{"compound": "rhombohedral CsHgN₃O₆", "space_group": "R3, #146", "system": "-4.5% biaxial strain in the (0001) plane, other dimensions held", "method": "HSEsol", "computed direct gap E_g,dir [eV]": 3.793}
{"compound": "orthorhombic cesium zinc silicide (Cs₂ZnSi)", "space_group": "Cmcm, #63", "system": "-3% biaxial strain in the (001) plane", "method": "HSE06", "computed direct gap E_g,dir [eV]": 1.076, "hole effective mass (harmonic mean over directions) [m_e]": 0.578, "elastic strain energy [meV/atom]": 5.804, "mean biaxial stress (tension positive) [GPa]": -0.852}
{"compound": "cubic barium cadmium tungsten oxide (Ba₂CdWO₆)", "space_group": "Fm-3m, #225", "system": "on the lattice of Ba2MnWO6", "method": "HSE06", "computed direct gap E_g,dir [eV]": 4.243}
{"compound": "stibnite antimony sulfide", "space_group": "Pnma, #62", "system": "+0.75% shear strain between [001] and [010]", "observed": "unstrained Sb2S3 (Pnma): smallest direct gap = 1.72 eV (single crystal, optical absorption)", "method": "CAM-B3LYP", "computed direct gap E_g,dir [eV]": 4.517}
{"compound": "triclinic ZnSnGePAs", "space_group": "P1, #1", "system": "+1% biaxial strain in the (001) plane", "method": "HSE03+SOC", "computed direct gap E_g,dir [eV]": 0.495}
{"compound": "SrB2S4", "space_group": "R-3", "system": "+2% biaxial strain in the (0001) plane", "method": "r²SCAN", "computed direct gap E_g,dir [eV]": 3.339}
{"compound": "cubic magnesium zinc cobalt sulfide (MgZnCo₄S₈)", "space_group": "F-43m, #216", "system": "-1% biaxial strain in the (111) plane", "method": "WC", "computed direct gap E_g,dir [eV]": 0.547}
{"compound": "monoclinic ordered PbSe₀.₆Te₀.₄", "space_group": "C2/m, #12", "system": "at 1.5 GPa", "method": "HSE06", "computed direct gap E_g,dir [eV]": 0.880}